According to r2SCAN meta-GGA, monoclinic ordered Hf<sub>0.5</sub>Zr<sub>1.5</sub>TiN<sub>2</sub> [Cm, monoclinic] has an average distance d<sub>avg</sub> from Zr to the 4 nearest atoms of 2.290 angstrom and an average distance d<sub>avg</sub> from Hf to the 4 nearest atoms of 2.264 angstrom.
At the r2SCAN meta-GGA level, orthorhombic Ti<sub>2</sub>ZrHf<sub>3</sub>Ge<sub>3</sub> [Amm2, orthorhombic] shows an average distance d<sub>avg</sub> from Zr to the 4 nearest atoms of 2.720 angstrom.